With SevenNet-l3i5 (machine-learned potential), we obtain for tetragonal Sr<sub>2</sub>PbSnO<sub>6</sub> (strontium lead tin oxide) (P4/mmm, #123) a lowest optical phonon at the zone centre (negative if imaginary) of -99.10 cm⁻¹. Measurements on Ti0.5Hf0.5O2 (orthorhombic, Pbcn) find a refractive index of 2.2 (film, at 550 nm, annealed, XPS Hf:Ti 0.38:0.62). With GGA-PBEsol, we obtain for orthorhombic ordered Ti<sub>0.5</sub>Hf<sub>0.5</sub>O<sub>2</sub> (Cmmm, #65) a lowest optical phonon at the zone centre (negative if imaginary) of -157.5 cm⁻¹, a mean electronic relative permittivity of 6.222 and a long-wavelength refractive index (mean over directions) of 2.494. With PET-OMat-S (machine-learned potential), we obtain for IrNi2GeSi2 (Pm) a lowest optical phonon at the zone centre (negative if imaginary) of 81.46 cm⁻¹. With EAM (force field), we obtain for rhombohedral Cu<sub>4</sub>PtNi<sub>2</sub>Al intermetallic (R-3m, #166) a lowest optical phonon at the zone centre (negative if imaginary) of 83.77 cm⁻¹. With PET-OMAD-S (machine-learned potential), we obtain for tetragonal InAl<sub>2</sub> intermetallic (I4/mmm, #139) (4 GPa) a lowest optical phonon at the zone centre (negative if imaginary) of 60.02 cm⁻¹. Calculations on orthorhombic ScGaAlN<sub>3</sub> (scandium gallium aluminum nitride) (Imm2, #44) ((001) in-plane biaxial strain of -1%) with GGA-PBE yield a lowest optical phonon at the zone centre (negative if imaginary) of 153.4 cm⁻¹, a mean electronic relative permittivity of 7.946 and a long-wavelength refractive index (mean over directions) of 2.819. With PET-OMAD-S (machine-learned potential), we obtain for wurtzite MgO ((10-10) in-plane biaxial strain of -2%) a lowest optical phonon at the zone centre (negative if imaginary) of 186.4 cm⁻¹. Calculations on MgCdSn2O6 (R3) with GGA-PBEsol yield a lowest optical phonon at the zone centre (negative if imaginary) of 118.0 cm⁻¹, a mean electronic relative permittivity of 4.372 and a long-wavelength refractive index (mean over directions) of 2.091.